Calculated properties

Within r2SCAN meta-GGA, TlCrBr3 (C2/c) is found to have a ferromagnetic stabilization energy at fixed geometry of -28.5 meV per magnetic atom, a Δ(E_↑↓ − E_↑↑) per 1% increase in cell volume of 1.12 meV per magnetic atom, a volume change on going from antiparallel to parallel spin order of 0.78 %, a ratio of local moment magnitudes in the ferromagnetic state to those in the antiferromagnetic state of 1.01, a −Δ(EFM − E_AFM)/(EFM − E_AFM) for a 1% volume increase of 3.9 % and an energy of the ferromagnetic state relative to the antiferromagnetic state at the same geometry of 29 meV per magnetic atom.
Mg2Mn3Ni8Sn3 (Pm-3m) was studied in r2SCAN meta-GGA, where its ferromagnetic stabilization energy at fixed geometry equals 36.1 meV per magnetic atom, its Δ(E_↑↓ − E_↑↑) per 1% increase in cell volume equals -0.50 meV per magnetic atom, its volume change on going from antiparallel to parallel spin order equals -0.08 % and its ratio of local moment magnitudes in the ferromagnetic state to those in the antiferromagnetic state equals 1.03.
beta-TcCl3 was studied in r2SCAN+rVV10, where its ferromagnetic stabilization energy at fixed geometry equals -0.6 meV per magnetic atom, its Δ(E_↑↓ − E_↑↑) per 1% increase in cell volume equals 0.01 meV per magnetic atom, its ratio of local moment magnitudes in the ferromagnetic state to those in the antiferromagnetic state equals 1.00 and its volume change on going from antiparallel to parallel spin order equals 0.00 %.
Within r2SCAN+rVV10, YCrS3 (Pnma) is found to have a ferromagnetic stabilization energy at fixed geometry of -0.6 meV per magnetic atom, a Δ(E_↑↓ − E_↑↑) per 1% increase in cell volume of 1.01 meV per magnetic atom, a volume change on going from antiparallel to parallel spin order of 0.19 % and a ratio of local moment magnitudes in the ferromagnetic state to those in the antiferromagnetic state of 1.02.
Within DFT (PBE), ScCo2 (Fd-3m) is found to have a ferromagnetic stabilization energy at fixed geometry of 20.2 meV per magnetic atom, a Δ(E_↑↓ − E_↑↑) per 1% increase in cell volume of 2.58 meV per magnetic atom, a volume change on going from antiparallel to parallel spin order of 1.44 % and a ratio of local moment magnitudes in the ferromagnetic state to those in the antiferromagnetic state of 1.85.
Within r2SCAN meta-GGA, FePd3 (P63/mmc) is found to have a ferromagnetic stabilization energy at fixed geometry of 84.9 meV per magnetic atom, a Δ(E_↑↓ − E_↑↑) per 1% increase in cell volume of -2.04 meV per magnetic atom, a volume change on going from antiparallel to parallel spin order of -0.31 % and a ratio of local moment magnitudes in the ferromagnetic state to those in the antiferromagnetic state of 1.09.
Rb2AgNiF5 (P4/mmm) was studied in r2SCAN+U, where its ferromagnetic stabilization energy at fixed geometry equals -30.0 meV per magnetic atom, its Δ(E_↑↓ − E_↑↑) per 1% increase in cell volume equals 1.05 meV per magnetic atom, its volume change on going from antiparallel to parallel spin order equals 0.19 %, its ratio of local moment magnitudes in the ferromagnetic state to those in the antiferromagnetic state equals 1.01, its −Δ(EFM − E_AFM)/(EFM − E_AFM) for a 1% volume increase equals 3.5 % and its energy of the ferromagnetic state relative to the antiferromagnetic state at the same geometry equals 30 meV per magnetic atom.
Within r2SCAN meta-GGA, Fe2RhSi (P42/mmc) is found to have a ferromagnetic stabilization energy at fixed geometry of 145.9 meV per magnetic atom, a Δ(E_↑↓ − E_↑↑) per 1% increase in cell volume of -2.14 meV per magnetic atom, a volume change on going from antiparallel to parallel spin order of -0.68 % and a ratio of local moment magnitudes in the ferromagnetic state to those in the antiferromagnetic state of 1.03.
Within r2SCAN+U, Ag2CoCrO4 (P-3m1) is found to have a ferromagnetic stabilization energy at fixed geometry of -29.0 meV per magnetic atom, a Δ(E_↑↓ − E_↑↑) per 1% increase in cell volume of 4.51 meV per magnetic atom, a volume change on going from antiparallel to parallel spin order of 0.46 %, a ratio of local moment magnitudes in the ferromagnetic state to those in the antiferromagnetic state of 1.02, an absolute change in the FM–AFM energy difference for a 1% volume increase of 4.51 meV per magnetic atom and a magnitude of ΔV/V needed to equalise the energies of the two magnetic phases of 4.6 %.
Within r2SCAN meta-GGA, Rb2MnBr5 (P4/mmm) is found to have a ferromagnetic stabilization energy at fixed geometry of -49.6 meV per magnetic atom, a Δ(E_↑↓ − E_↑↑) per 1% increase in cell volume of -1.40 meV per magnetic atom, a volume change on going from antiparallel to parallel spin order of -0.62 % and a ratio of local moment magnitudes in the ferromagnetic state to those in the antiferromagnetic state of 1.02.
LiMn2FeO4 (I-4) was studied in r2SCAN+U, where its ferromagnetic stabilization energy at fixed geometry equals -256.7 meV per magnetic atom, its Δ(E_↑↓ − E_↑↑) per 1% increase in cell volume equals 7.44 meV per magnetic atom, its volume change on going from antiparallel to parallel spin order equals 3.30 % and its ratio of local moment magnitudes in the ferromagnetic state to those in the antiferromagnetic state equals 1.03.
Within r2SCAN+rVV10, CsNiI3 (P63/mmc) is found to have a ferromagnetic stabilization energy at fixed geometry of -18.6 meV per magnetic atom, a Δ(E_↑↓ − E_↑↑) per 1% increase in cell volume of 1.59 meV per magnetic atom, a ratio of local moment magnitudes in the ferromagnetic state to those in the antiferromagnetic state of 1.01, a volume change on going from antiparallel to parallel spin order of 0.78 %, a −Δ(EFM − E_AFM)/(EFM − E_AFM) for a 1% volume increase of 8.6 % and an energy of the ferromagnetic state relative to the antiferromagnetic state at the same geometry of 19 meV per magnetic atom.
Within r2SCAN+U, NaMnCrBr6 (R3) is found to have a ferromagnetic stabilization energy at fixed geometry of 16.0 meV per magnetic atom, a Δ(E_↑↓ − E_↑↑) per 1% increase in cell volume of 0.31 meV per magnetic atom, a volume change on going from antiparallel to parallel spin order of 0.15 % and a ratio of local moment magnitudes in the ferromagnetic state to those in the antiferromagnetic state of 1.01.
CsNi4F12 (R3) was studied in r2SCAN+U, where its ferromagnetic stabilization energy at fixed geometry equals 14.8 meV per magnetic atom, its Δ(E_↑↓ − E_↑↑) per 1% increase in cell volume equals -0.24 meV per magnetic atom, its volume change on going from antiparallel to parallel spin order equals -0.10 % and its ratio of local moment magnitudes in the ferromagnetic state to those in the antiferromagnetic state equals 1.01.
Within r2SCAN+U, layered LiCrO2 (R-3m) is found to have a ferromagnetic stabilization energy at fixed geometry of -58.6 meV per magnetic atom, a Δ(E_↑↓ − E_↑↑) per 1% increase in cell volume of 3.68 meV per magnetic atom, a volume change on going from antiparallel to parallel spin order of 1.20 %, a ratio of local moment magnitudes in the ferromagnetic state to those in the antiferromagnetic state of 1.02, a −Δ(EFM − E_AFM)/(EFM − E_AFM) for a 1% volume increase of 6.3 % and an energy of the ferromagnetic state relative to the antiferromagnetic state at the same geometry of 59 meV per magnetic atom.
TiOBr (Pmmn) was studied in r2SCAN+rVV10, where its ferromagnetic stabilization energy at fixed geometry equals -24.5 meV per magnetic atom, its Δ(E_↑↓ − E_↑↑) per 1% increase in cell volume equals 1.04 meV per magnetic atom, its volume change on going from antiparallel to parallel spin order equals 0.95 %, its ratio of local moment magnitudes in the ferromagnetic state to those in the antiferromagnetic state equals 1.05, its absolute change in the FM–AFM energy difference for a 1% volume increase equals 1.04 meV per magnetic atom and its magnitude of ΔV/V needed to equalise the energies of the two magnetic phases equals 13.1 %.
Within r2SCAN meta-GGA, Ni3CuH2 (Cmmm) is found to have a ferromagnetic stabilization energy at fixed geometry of 7.4 meV per magnetic atom, a Δ(E_↑↓ − E_↑↑) per 1% increase in cell volume of 0.36 meV per magnetic atom, a ratio of local moment magnitudes in the ferromagnetic state to those in the antiferromagnetic state of 2.07 and a volume change on going from antiparallel to parallel spin order of 0.06 %.
Cr2S3 (Pbcn) was studied in r2SCAN meta-GGA, where its ferromagnetic stabilization energy at fixed geometry equals 34.1 meV per magnetic atom, its Δ(E_↑↓ − E_↑↑) per 1% increase in cell volume equals 0.44 meV per magnetic atom, its volume change on going from antiparallel to parallel spin order equals 0.16 % and its ratio of local moment magnitudes in the ferromagnetic state to those in the antiferromagnetic state equals 1.02.
TlFeF3 (Cmmm) was studied in r2SCAN+U, where its ferromagnetic stabilization energy at fixed geometry equals -35.0 meV per magnetic atom, its Δ(E_↑↓ − E_↑↑) per 1% increase in cell volume equals 1.48 meV per magnetic atom, its volume change on going from antiparallel to parallel spin order equals 0.40 %, its ratio of local moment magnitudes in the ferromagnetic state to those in the antiferromagnetic state equals 1.01, its −Δ(EFM − E_AFM)/(EFM − E_AFM) for a 1% volume increase equals 4.2 % and its energy of the ferromagnetic state relative to the antiferromagnetic state at the same geometry equals 35 meV per magnetic atom.
AgNiMoF6 (R3) was studied in r2SCAN+U, where its ferromagnetic stabilization energy at fixed geometry equals 1.5 meV per magnetic atom, its Δ(E_↑↓ − E_↑↑) per 1% increase in cell volume equals -0.04 meV per magnetic atom, its volume change on going from antiparallel to parallel spin order equals -0.01 %, its ratio of local moment magnitudes in the ferromagnetic state to those in the antiferromagnetic state equals 1.01, its absolute change in the FM–AFM energy difference for a 1% volume increase equals 0.04 meV per magnetic atom and its magnitude of ΔV/V needed to equalise the energies of the two magnetic phases equals 41.8 %.
Ca4Mn3SnO12 (P21/c) was studied in r2SCAN+U, where its ferromagnetic stabilization energy at fixed geometry equals -10.7 meV per magnetic atom, its Δ(E_↑↓ − E_↑↑) per 1% increase in cell volume equals 1.17 meV per magnetic atom, its volume change on going from antiparallel to parallel spin order equals 0.14 %, its ratio of local moment magnitudes in the ferromagnetic state to those in the antiferromagnetic state equals 1.01, its absolute change in the FM–AFM energy difference for a 1% volume increase equals 1.17 meV per magnetic atom and its magnitude of ΔV/V needed to equalise the energies of the two magnetic phases equals 8.0 %.
MnRhAs (P-62m) was studied in r2SCAN meta-GGA, where its ferromagnetic stabilization energy at fixed geometry equals -21.2 meV per magnetic atom, its Δ(E_↑↓ − E_↑↑) per 1% increase in cell volume equals 1.04 meV per magnetic atom, its volume change on going from antiparallel to parallel spin order equals 0.25 % and its ratio of local moment magnitudes in the ferromagnetic state to those in the antiferromagnetic state equals 1.00.
LiAlVF6 (P-31c) was studied in r2SCAN+U, where its ferromagnetic stabilization energy at fixed geometry equals -0.6 meV per magnetic atom, its Δ(E_↑↓ − E_↑↑) per 1% increase in cell volume equals 0.04 meV per magnetic atom, its volume change on going from antiparallel to parallel spin order equals 0.01 % and its ratio of local moment magnitudes in the ferromagnetic state to those in the antiferromagnetic state equals 1.00.
Within r2SCAN meta-GGA, Rh2FeSn (I4/mmm) is found to have a ferromagnetic stabilization energy at fixed geometry of 133.7 meV per magnetic atom, a Δ(E_↑↓ − E_↑↑) per 1% increase in cell volume of -0.65 meV per magnetic atom, a volume change on going from antiparallel to parallel spin order of -0.09 % and a ratio of local moment magnitudes in the ferromagnetic state to those in the antiferromagnetic state of 1.25.